Computed values

adsorbed Al(C₂H₅)(CH₃) on Al-terminated Al₃Ti(110) | rev-vdW-DF2 (remark: this method missed its lab check; some starts fell apart, so it may be short-lived) | formation energy (against Al(s), CH4(g) and H2(g)) 1.18 eV
CHNH adsorbed on Al/Sc-terminated Al3Sc(111) | RPBE//rev-vdW-DF2 (remark: the same calculation in rev-vdW-DF2 missed its lab check) | formation energy (against CH4(g), NH3(g) and H2(g)) 1.65 eV